We ran r2SCAN+rVV10 shifted to the HSE06 gap on C9H12O3S in No. 4 and found that its refractive index at long wavelengths is 1.71, its electronic permittivity is 2.91, its refractive index at 589 nm is 1.74, its birefringence at long wavelengths is 0.145, its birefringence at 589 nm is 0.165 and its Abbe number is 30.

When BaPtZn2Sn in I4mm is calculated with r2SCAN, the states at the Fermi level per eV per atom of its element (Ba 5d) is 0.61, the states at the Fermi level per eV per atom of its element (Pt 5d) is 0.21, the states at the Fermi level per eV per atom of its element (Zn 3d) is 0.009, the states at the Fermi level per eV per atom of its element (Sn 5s) is 0.035 and the states at the Fermi level per eV per atom of its element (Sn 5p) is 0.59.